Crystal  System  Functional  Remark  Shortest Mo–O distance between the molecule and the surface (Mo in the molecule, O in the surface) [Å]  Shortest N–Ru distance between the molecule and the surface (N in the molecule, Ru in the surface) [Å]  Shortest N–H distance between the molecule and the surface (N in the molecule, H in the surface) [Å]  Maximum relative elongation of the molecule's Mo–N bonds on adsorption [%]  Bader net charge of the adsorbate [e]
disordered RuO2 layer on Ru(0001), with 3.8 OH per nm² (a model of ruthenium's native oxide)  bis(tert-butylimido)bis(dimethylamido)molybdenum adsorbed, 1.57 nm² cell  r²SCAN+rVV10  includes a change of the surface's moments; one patch of a glass that a learned potential made  2.05  2.07  1.62  10  0.50